Computed values

AgCl in R3̄m, rhombohedral, Cd incorporated on the Ag sublattice, +2.4% equibiaxial strain parallel to (111), Cd doping level 6.25% by PBEsol => cell parameter a 3.942 angstrom, unit cell dimension c 9.158 angstrom, average distance from the impurity site to the 6 nearest atoms 2.691 angstrom, ΔV/V (per-atom volumes) 1.322 %
CrB-type ZrSi, neutral missing Zr atom, 24-atom supercell by PBEsol => mean outward relaxation of the nearest neighbours around the defect -0.057 angstrom, maximum host-atom displacement Δr_max 0.092 angstrom